Lu2S2Te (Immm) (constrained to the Sc2S2Te lattice) was studied in r2SCAN, where its calculated smallest direct gap equals 2.011 eV.
LaMg6Sc (P4/mmm) was studied in BLYP, where its cell volume per atom equals 25.1 Å³/atom.
Al2In2PSb3 (R3m) (biaxial ε_∥ = -3%, (0001) plane) was studied in r2SCAN, where its a-axis length equals 4.244 angstrom, its unit-cell edge length c equals 43.87 angstrom, its density ρ equals 4.949 g/cm³, its average nearest-neighbor distance ⟨d_NN⟩ equals 2.594 angstrom, its shortest center-to-vertex distance in the Al coordination polyhedron equals 2.378 angstrom and its longest Al bond length in the first coordination shell equals 2.653 angstrom.
Within PBEsol, CaF2N2Sr3 (R-3m) is found to have a calculated bandgap energy of 1.48 eV.
KP2Ta (I-42d) was studied in GW (G0W0 from PBEsol), where its calculated bandgap energy equals 1.32 eV.
AlAs3B3Sb (Pm) was studied in r2SCAN, where its Sb-site bond length averaged over the 4 nearest neighbours equals 2.303 angstrom.
Within HSE06, Pb3Zr2HfO9 (P3m1) is found to have an E_form of -2.55 eV/atom.
Within HSE06, In2PdNi (P4/mmm) is found to have an electronic DOS in a window of about ±0.2 eV centered on the Fermi energy of 0.265 states/eV per atom, an average band velocity magnitude at E_F of 11.55 10⁵ m/s, a polycrystalline shear modulus in the Voigt-Reuss-Hill approximation of 42.83 GPa, an aggregate Young's modulus Y (VRH) of 115.8 GPa, a c11 of 204.1 GPa and a c12 of 73.06 GPa.
TlVF6 (R-3m) (on the lattice of TlTaF6) was studied in MGGAC, where its calculated bandgap energy equals 2.99 eV.
Within r2SCAN, Ag2Cu3Ni (P-3m1) is found to have a lowest optical phonon frequency at Γ (imaginary shown as negative) of 48.01 cm^-1.
AgAl3Si2Y3 (P-62m) was studied in PET-OMat-S (machine-learned potential), where its bulk elastic modulus equals 87 GPa.
Within PBEsol, Cu5SeZn (P4/mmm) is found to have a ρ(300 K) of 13.5 micro-ohm cm.
Within PET-MAD-S 1.6 (machine-learned potential), ordered AlP0.4As0.6 (R3m) is found to have a polycrystalline shear modulus in the Voigt-Reuss-Hill approximation of 42.56 GPa, an aggregate Young's modulus Y (VRH) of 106.7 GPa, a c11 of 137.3 GPa, a c12 of 43.76 GPa, a c13 of 34.84 GPa and a c33 of 147.2 GPa.
Within TM, C4GeSi3Ta2 (I-4m2) (remark: doubtful) is found to have an electronic DOS in a window of about ±0.2 eV centered on the Fermi energy of 0.513 states/eV per atom.
BeRbSb (P-6m2) was studied in r2SCAN (remark: without LO-TO splitting), where its highest-frequency Γ mode without LO–TO splitting equals 488 cm^-1.
Al3AsNP (Imm2) was studied in WC (remark: doubtful: it includes the strain energy of another functional's geometry), where its E_form equals -0.58 eV/atom.
Co4GaLu (F-43m) was studied in r2SCAN, where its E_form equals -0.19 eV/atom.
Within PBEsol, Se2TlY (P63/mmc) (biaxial ε_∥ = -2%, (0001) plane) is found to have a cell volume per atom of 27.0 Å³/atom.
Within PBEsol, BNi2 (I4/mcm) (pressurized to 6 GPa) (remark: without LO-TO splitting) is found to have a highest-frequency Γ mode without LO–TO splitting of 520 cm^-1.
Within TPSS, Ni2PtRuSi2 (P4mm) is found to have an electronic DOS in a window of about ±0.4 eV centered on the Fermi energy of 0.739 states/eV per atom.
Within PET-OMAD-S (machine-learned potential), CsH4RbSi2 (P1) is found to have a mixing enthalpy with respect to C2 RbSiH2 and C2 CsSiH2 of 0.563 meV/atom.
Within r2SCAN, KOsF6 (R-3) is found to have a net magnetic moment μ of 0.38 μ_B/atom.
Cu2HgSe3SnTe (Cm) was studied in r2SCAN+D3(BJ)-ATM, where its electronic DOS in a window of about ±0.2 eV centered on the Fermi energy equals 0.050 states/eV per atom.
O4PtZn2 (Cmmm) was studied in MACE-MPA-0 (machine-learned potential), where its cell volume per atom equals 11.9 Å³/atom.